DFT results

Crystal; Space group; Functional; B0 [GPa]
NbPdSi; P-62m; DFT-PBEsol; 212
ordered W0.75Mo0.25C; P-6m2; PET-OMAD-S (machine-learned potential); 356
MgYAl4; Immm; DFT-PBEsol; 68
BaMgAgGe2; I-4m2; DFT-PBEsol; 57
LaAg3In2; P63/mmc; PET-OMAD-S (machine-learned potential); 72
GdY3Sc4O12; Pm; DFT-r2SCAN; 178
Sc2W2C3; C2/m; DFT-PBEsol; 177
Pd3NiZn2; Cmmm; DFT-PBEsol; 180